Calculated properties

compound, case, method, remark, O 1s XPS binding energy shift (initial-state approximation) referenced to the mean of all O sites in the defect-free film [eV], initial-state O 1s core-level binding energy shift relative to the same atom in the defect-free structure [eV]
low-density a-InGaZnO4 (ρ = 5.24 g/cm³), "O atom (bonded to 3 Ga; 3.65 Å from the defect) at interstitial H (charge +1; as a hydroxyl; nearest metals Zn at 2.4 Å, In at 2.6 Å, In at 2.9 Å, In at 3.1 Å and Ga at 3.2 Å)", r2SCAN meta-GGA, "not checked against measurements; a learned potential made the glass; without the cell's charged background, about 0.2 eV higher per unit of positive charge; with the core hole its sign may differ", 0.71, 0.07